Calculated properties

1. MnSnTeO6 (P321, no. 150): r2SCAN+U mean onsite force constant of the manganese atoms 124 N/m, mean onsite force constant of the tin atoms 402 N/m, mean onsite force constant of the tellurium atoms 746 N/m, mean onsite force constant of the oxygen atoms 237 N/m
2. C16H10CdN6S2 (P-1): r2SCAN+rVV10 mean onsite force constant of the cadmium atoms 98 N/m, mean onsite force constant of the carbon atoms 790 N/m, mean onsite force constant of the nitrogen atoms 588 N/m, mean onsite force constant of the hydrogen atoms 231 N/m, mean onsite force constant of the sulfur atoms 216 N/m